Q: What does hybrid DFT (HSE06) give for YZn3N3 (P63/mmc)?
A: The magnetization M is 0.0 μB/atom.

Q: What does DFT (r2SCAN) give for CsBaLuF6 (R3)?
A: The magnetization M is 0.0 μB/atom.

Task: estimate the r2SCAN+rVV10 result for Na2Ba2OTe2 (I4/mmm).
Answer: magnetization M 0.0 μB/atom

Q: What does DFT (r2SCAN) give for Cu3VO4 (Pmn21)?
A: The magnetization M is 0.0 μB/atom.

Task: estimate the DFT (r2SCAN) result for CsNaAc2O4 (P63/mmc).
Answer: magnetization M 0.0 μB/atom

Q: What does DFT (PBEsol) give for Ba2Ru2B2H (P-4m2)?
A: The magnetization M is 0.0 μB/atom.

Q: What does r2SCAN+rVV10 give for KTaB2O6 (Pmn21)?
A: The magnetization M is 0.0 μB/atom.

Q: What does DFT (r2SCAN) give for SrAu2Si2 (I4/mmm)?
A: The magnetization M is 0.0 μB/atom.

Task: estimate the DFT (r2SCAN) result for Rb2Sr(TeO3)2 (P-3).
Answer: magnetization M 0.0 μB/atom

Task: estimate the DFT (r2SCAN) result for BaGa7 (P4/mmm).
Answer: magnetization M 0.0 μB/atom

Q: What does DFT (r2SCAN) give for CuFe2InSe4 (I-42m)?
A: The magnetization M is 0.0 μB/atom.

Task: estimate the r2SCAN+rVV10 result for Y2Os2I (R-3m).
Answer: magnetization M 0.0 μB/atom